With PET-OMAD-S (machine-learned potential), we obtain for CaMgC4 in Cmmm (remark: doubtful: the cell and its end members may not have kept one structure) an energy of mixing from MgC2 and CaC2 in the P42/mnm structure of 7.510 meV/atom.